When HfTi2Si3 (space group C2/c) is calculated with PBEsol (remark: without LO-TO splitting), the highest-frequency Γ mode without LO–TO splitting is 469 cm-1.

When V3Si5Ge (space group C2) is calculated with PET-MAD-S 1.6 (machine-learned potential) (remark: without LO-TO splitting), the highest-frequency Γ mode without LO–TO splitting is 432 cm-1.

We ran SevenNet-l3i5 (machine-learned potential) on Y2Se3 (space group R-3) (remark: without LO-TO splitting) and found that its highest-frequency Γ mode without LO–TO splitting is 213 cm-1.

When SrMgZrVO6 (space group F-43m) is calculated with PET-OMat-S (machine-learned potential) (remark: without LO-TO splitting), the highest-frequency Γ mode without LO–TO splitting is 843 cm-1.

When ScHfNO2 (space group I2_12_12_1) is calculated with MACE-MPA-0 (machine-learned potential) (remark: without LO-TO splitting), the highest-frequency Γ mode without LO–TO splitting is 814 cm-1.

We ran PET-OMat-S (machine-learned potential) on IrCo2PdSi4 (space group Pmmm) (remark: without LO-TO splitting) and found that its highest-frequency Γ mode without LO–TO splitting is 354 cm-1.

When RhCo3Ag3Au (space group P-4m2) is calculated with MACE-MPA-0 (machine-learned potential) (remark: without LO-TO splitting), the highest-frequency Γ mode without LO–TO splitting is 195 cm-1.

We ran PET-OMat-S (machine-learned potential) on V3W6Mo2 (space group C2/m) (remark: without LO-TO splitting) and found that its highest-frequency Γ mode without LO–TO splitting is 264 cm-1.